1. ordered Ba0.5Sr0.5Mg2As2 in C2/m: HSE06 (remark: doubtful: it includes the strain energy of another functional's geometry) mixing energy relative to BaMg2As2 and SrMg2As2 in the P-3m1 structure 5.248 meV per atom